Computed values

We ran HSE06 on the point defect Fe<sub>Mn</sub> in a sheet of Mn<sub>2</sub>CoO<sub>6</sub> (25% Fe-doped) (remark: not the ground state) and found that its density of states within about 0.4 eV of the Fermi energy is 0.000 states/eV per atom, its net μ<sub>spin</sub> per cell is 13 Bohr magnetons and its maximum spin magnetic moment on a single atom is 2.887 Bohr magnetons.
We ran r2SCAN+SOC on a neutral N vacancy (next to 6 Nb) in ZrNb3N4 (P-6m2) (32-atom cell) and found that its density of states within about 0.4 eV of the Fermi energy is 0.357 states/eV per atom.
When the point defect Nb<sub>Ta</sub> (site 2 of 2) in 6R-TaS<sub>2</sub> (12.5% Nb-doped) is calculated with LDA (remark: doubtful: the cells may differ in a second way, such as a distortion that only some of them made, so their differences needn't come from the stated change), the density of states within about 0.4 eV of the Fermi energy is 0.500 states/eV per atom.
When the point defect Cd<sub>Ag</sub> (next to 2 Ag, 4 Cu, 2 In and 3 Sn) in monoclinic Ag<sub>3</sub>Cu<sub>2</sub>InSn<sub>2</sub> (No. 6) (sublattice concentration 1/12) is calculated with HISS (remark: doubtful: it relaxed to a cell whose proportions differ from the given one's by over 8%), the density of states within about 0.4 eV of the Fermi energy is 0.242 states/eV per atom.
We ran PBEsol on Zn substituting for Hg in Cu2HgSiSeTe3 (Cm) (1 in 4) and found that its density of states within about 0.4 eV of the Fermi energy is 0.095 states/eV per atom.
We ran PBEsol on tetragonal Pd<sub>3</sub>Ge (No. 140) and found that its density of states within about 0.4 eV of the Fermi energy is 0.330 states/eV per atom.
When a neutral Co vacancy (13-fold site) in Co3Cu3Al8 (P-1) (28-atom cell) is calculated with HSE06 (remark: doubtful: the average over energy may be far from the value at the Fermi level itself, and can even change the other way), the density of states within about 0.4 eV of the Fermi energy is 0.266 states/eV per atom.
When a neutral Ge vacancy in TiNi6Ge (P4/mmm) (32-atom cell) is calculated with r²SCAN, the density of states within about 0.4 eV of the Fermi energy is 0.791 states/eV per atom.